Se vacancy with added N close to the interface between amorphous Al$_2$O$_3$ and the underlying monolayer WSe$_2$, 1.6 Å into the monolayer WSe2 from interface 1; HISS (remark: one site in one model; includes a wider rearrangement of the stack; the same calculation in HSE06 missed its lab check); trap level E$_t$(0/-1) measured from E$_V$ of the WSe$_2$ monolayer: 0.42 eV